Computed values

| formula | symmetry | system | functional | remark | surface energy per unit area [J m⁻²] |
|---|---|---|---|---|---|
| tetragonal RhNiAl2 | P4/mmm, #123 | (110) surface, thickness t = 6.3 Å | PET-OMat-S (machine-learned potential) | - | 1.57 |
| rock salt CsF | - | (110) surface, thickness t = 12.8 Å | DFT (PBEsol) | - | 0.26 |
| delta-WN | P-6m2 | (11-20) surface, 7.1 Å film | r2SCAN meta-GGA | doubtful: it includes the strain energy of another functional's geometry | 2.00 |
| trigonal MgSn2Br6 | P-31m, #162 | (10-10) surface, thickness t = 6.1 Å | DFT-LDA | - | 0.26 |
| K3P | P63/mmc | (0001) surface, 5.1 Å film | DFT (PBE) | - | 0.21 |
| orthorhombic GeSiO4 | C2221, #20 | (110) surface, thickness t = 10.0 Å | revTPSS | doubtful: it includes the strain energy of another functional's geometry | 0.95 |
| tetragonal CdCu2 | I4/mmm, #139 | (110) surface, thickness t = 8.7 Å | PET-MAD-S 1.6 (machine-learned potential) | - | 1.17 |
| hexagonal MoPb2 | P6222, #180 | (0001) surface, thickness t = 7.6 Å | EAM (force field) | - | -0.08 |
| tetragonal NbSiAs | P4/nmm, #129 | (100) surface, thickness t = 7.0 Å | DFT (PBEsol) | - | 2.12 |
| rhombohedral LaOF | - | (11-20) surface, thickness t = 4.0 Å | SevenNet-0 (machine-learned potential) | - | 0.67 |
| CuPt-ordered In2PAs | R3m | (11-20) surface, 4.2 Å film | PET-OMat-S (machine-learned potential) | - | 0.41 |
| orthorhombic HfTiSi4 | F222, #22 | (110) surface, thickness t = 8.4 Å | DFT (PBEsol) | - | 2.40 |
| tetragonal Pd3Ag | I4/mmm, #139 | (100) surface, thickness t = 7.8 Å | DFT (PBE) | doubtful: it includes the strain energy of another functional's geometry | 1.40 |
| monoclinic RuNiGe2 | P21, #4 | (100) surface, thickness t = 9.5 Å | DFT (PBE) | - | 1.39 |
| cubic LuReNiAl | F-43m, #216 | (110) surface, thickness t = 8.9 Å | vdW-DF | doubtful: it includes the strain energy of another functional's geometry | 1.02 |
| trigonal Zn2SSe | P3m1, #156 | (11-20) surface, thickness t = 3.9 Å | PET-OMAD-S+D3(BJ) (machine-learned potential) | - | 0.59 |